Computed values

When neutral aluminum on the scandium site in intermetallic ScCoAl$_5$ (P4/mmm) (28-atom cell) is calculated with HSE06, the N(E) within ~0.4 eV of E$_F$ is 0.308 states/eV per atom.